Calculated properties

r2SCAN+rVV10 gives TlLaO2 (R-3m) a magnetic moment of 0.0 μB/atom.
r²SCAN gives CeNiBN (P4/nmm, tetragonal) (remark: the magnetic order is undecided) a magnetic moment of 0.0 μB/atom.
r2SCAN+rVV10 predicts that Cs3Tl5 (C2/c) has a magnetic moment of 0.0 μB/atom.
r2SCAN+rVV10 gives Rb3Cu3As2 (R-3m, rhombohedral) a magnetic moment of 0.0 μB/atom.